formula, system, theory, remark, Arrhenius activation energy of molecular desorption at 250 °C [eV], "150 °C rate constant for desorption as the intact molecule, as log10(k/s⁻¹)", "250 °C rate constant for desorption as the intact molecule, as log10(k/s⁻¹)", "350 °C rate constant for desorption as the intact molecule, as log10(k/s⁻¹)"
amorphous HfO2 film surface with an areal OH density of 6.7/nm², "HfCl4 adsorbed on a full inhibitor layer of butanethiol (bound by BuSH + OH* → C4H9S* + H2O; 3.3 per nm²), less one molecule per cell,, slab cell with a surface area of 1.19 nm²", transition-state theory on HSE06-D3(BJ)//r²SCAN+rVV10, not checked against measurements; one patch of a glass that a learned potential made; with estimated vibrations, 1.92, -5.8, -1.4, 1.6